Calculations on a native oxygen interstitial (O(i)) in HfO2 [No. 29] (charge +1, spin 1/2, about C1 symmetry, nucleus: Hf with 7 O at 2.03 to 2.25 Å, 4.56 Å from the atom with the most spin) with r2SCAN on HSE06 geometries (remark: this charge is never the stable one; the electron may be partly the host's own; the isotropic part lacks core polarization) yield an isotropic ¹⁷⁷Hf hyperfine coupling a of 6.86 MHz and an axial ¹⁷⁷Hf hyperfine coupling b (A∥ = a + 2b) of 1.13 MHz.

Calculations on Si substituting for Mo at the asymmetric 60° grain boundary (-9 3 4)/(-5 -1 20) in C11b MoSi2 (lowest arrangement found, 3.32 antisite atoms per nm²) with PBEsol + Landauer transport (remark: the same calculation in r2SCAN missed its lab check on pure metals' clean boundaries; includes any change in the boundary's own structure; a lower structure may exist; sensitive to the cell, as the crystal has few channels) yield a specific resistance added to the clean boundary's of 3.7 fΩ m².

Calculations on gaseous TeO(OH) (name: hydroxooxotellurium) with ωB97M-V without VV10//ωB97X-D3(BJ) (remark: not checked against measurements) yield a mean static electronic polarizability of 6.69 Å³.

Calculations on a vacancy on Ge's site in zinc-blende GeSi [F-43m] (ordered model, charge +2, no free-carrier scattering) with r2SCAN + T-matrix and Boltzmann transport (remark: this method missed its lab check on dopants that give free carriers; the real, disordered material conducts heat much less well; a lower structure may have been missed; this charge state may not be the stable one; rough, as an atom is too loosely held to be harmonic; sensitive to a small gap between the defect's levels) yield a lattice thermal conductivity at 300 K (1e17 defects/cm³) of 124 W/(m K), a lattice thermal conductivity at 300 K (1e18 defects/cm³) of 105 W/(m K), a lattice thermal conductivity at 300 K (1e19 defects/cm³) of 63.5 W/(m K) and a lattice thermal conductivity at 300 K (1e20 defects/cm³) of 23.6 W/(m K).